First-principles data

bare Ge(100) p(2×2) surface with tilted dimers, Ta atom (bonded to 5 Cl, and to Ge of the surface) of intact adsorbed TaCl5, adsorbate coverage of 0.78 per nm² by r2SCAN ΔSCF on r2SCAN+rVV10 geometries (remark: not checked against measurements; less sure, as electrons probably drifted into a level that the hole pulls down; less sure for a transition metal in a compound) → Ta 4f7/2 CLS relative to Ta coordinated to 5 Cl in an isolated TaCl$_{5}$ molecule -3.22 eV, final-state relaxation contribution to the Ta 4f7/2 chemical shift from tantalum bonded to 5 chlorine atoms in the free TaCl$_{5}$ molecule -2.62 eV